First-principles data

SevenNet-l3i5 (machine-learned potential) run on Ga₇MgBa₂ (P4̄m2), tin replacing magnesium (SnMg), 1 in 4 finished: substitution energy = -0.13 eV
HSE06 run on Mg₈SrBa₃ (P3m1), calcium replacing barium (CaBa) (next to 3 Ba, 12 Mg and 1 Sr), 1 in 9 finished: substitution energy = 0.03 eV
SevenNet-0 (machine-learned potential) run on Ni₅Fe₃ (Cmmm), palladium replacing nickel (PdNi) (site 2 of 3), 1 in 20 finished: substitution energy = 0.33 eV
MS-B86bl run on InZr₅ (P6̄2m), lead replacing indium (PbIn), 1 in 6 (remark: doubtful: it includes the strain energy of another functional's geometry) finished: substitution energy = 0.22 eV
HSE06 run on rock-salt titanium nitride (Fm3̄m), silicon replacing titanium (SiTi), 1 in 27 finished: substitution energy = 3.67 eV
HSE06 run on FeLa₂BaS₅ (I4/mcm), chromium replacing iron (CrFe), 1 in 4 finished: substitution energy = 0.07 eV
r2SCAN run on calcium molybdate (I4₁/amd), vanadium replacing molybdenum, 1 in 6 finished: substitution energy = 1.13 eV
OFR2 run on AgNi₃Ca₂Sb₄ (P4̄m2), gold replacing silver (AuAg), 1 in 4 (remark: doubtful: it includes the strain energy of another functional's geometry) finished: substitution energy = -0.22 eV
PBEsol run on SbTeSe (C2/m), C substituting for Sb, 1 in 12 finished: substitution energy = 3.64 eV
PET-OMat-S (machine-learned potential) run on Zn₃Cu₂Y (P6/mmm), gadolinium replacing yttrium (GdY), 1 in 6 finished: substitution energy = 0.09 eV
LDA run on NbCu₃S₃Se (R3m), phosphorus replacing selenium (PSe), 1 in 4 (remark: doubtful: it includes the strain energy of another functional's geometry) finished: substitution energy = 1.67 eV
N12 run on delta-Sb₂Te, indium replacing antimony (InSb) (site 2 of 3), 1 in 24 (remark: doubtful: it includes the strain energy of another functional's geometry) finished: substitution energy = -0.20 eV
HSE06+D3(BJ) run on Bi₅SbS₄Te₅ (P3m1), nitrogen replacing sulfur (NS) (site 1 of 4), 1 in 12 (remark: doubtful) finished: substitution energy = 3.25 eV
PBEsol run on TcAg₂Br₆, zinc replacing silver (ZnAg) in a sheet, 1 in 8 finished: substitution energy = -1.37 eV
PBEsol run on Rh₃MnLa₂Sb₄ (C222), cobalt replacing rhodium (CoRh) (5-fold site), 1 in 9 finished: substitution energy = 0.59 eV
HSE06 run on AlRbCs₂Cl₆ (Fm3̄m), barium replacing rubidium (BaRb), 1 in 4 finished: substitution energy = 1.16 eV
r2SCAN run on SnSc₈Sb₅ (I4̄), lead replacing antimony (PbSb) (site 1 of 2), 1 in 10 finished: substitution energy = 1.02 eV
HSE06 run on Ga₄CaO₇ (C2/c), indium replacing gallium (InGa) (site 2 of 2), 1 in 8 (remark: doubtful: it includes the strain energy of another functional's geometry) finished: substitution energy = 1.56 eV
PBEsol run on SrCaNi4Sn2 (P-6m2), Ga substituting for Sn, 1 in 8 finished: substitution energy = 0.09 eV
PBEsol run on AgZrHf (P4/nmm), lead replacing silver (PbAg), 1 in 8 finished: substitution energy = -0.04 eV
PET-OMat-S (machine-learned potential) run on Cu₃Rh (I4/mmm), iron replacing copper (FeCu) (site 1 of 2), 1 in 24 finished: substitution energy = -0.05 eV
SCAN+rVV10 run on Mn₂K₂RbF₇ (I4/mmm), aluminum replacing manganese (AlMn), 1 in 4 (remark: not the ground state; doubtful: it includes the strain energy of another functional's geometry) finished: substitution energy = -0.44 eV
r2SCAN run on NiMgO₂ (Pmmm), fluorine replacing oxygen (FO) (next to 4 Mg and 2 Ni), 1 in 24 finished: substitution energy = 1.08 eV
PBEsol run on Sr2Au4ZnSi3 (C222), Ge substituting for Si (5-fold site), 1 in 9 finished: substitution energy = 0.02 eV
PBEsol run on A15 PdV₃, lithium replacing vanadium (Li_V), 1 in 24 finished: substitution energy = 0.83 eV
BEEF-vdW run on FeSi-type ruthenium monosilicide (P2₁3), gold replacing silicon (AuSi), 1 in 16 finished: substitution energy = 3.50 eV
LDA run on pilsenite (Bi₄Te₃) (R3̄m), tin replacing bismuth (SnBi) (6-fold site), 1 in 16 (remark: doubtful: it includes the strain energy of another functional's geometry) finished: substitution energy = -0.06 eV
r²SCAN+SOC run on α-Ta2C (P-3m1), Zn substituting for Ta, 1 in 18 finished: substitution energy = 3.13 eV
LDA run on GaRbSbH (P3m1), bismuth replacing antimony (BiSb), 1 in 9 (remark: doubtful: it includes the strain energy of another functional's geometry) finished: substitution energy = 0.26 eV
LDA run on Zn₃Cd₂SSe₄ (R3m), gallium replacing cadmium (GaCd) (next to 3 S and 1 Se), 1 in 8 (remark: doubtful: it includes the strain energy of another functional's geometry) finished: substitution energy = 0.74 eV
MS-B86bl run on β-tellurium trioxide, indium replacing tellurium (InTe), 1 in 8 finished: substitution energy = 3.81 eV
PBEsol run on SrCaSn2Te4 (P2/m), Ge substituting for Sn (site 1 of 2), 1 in 8 finished: substitution energy = 0.68 eV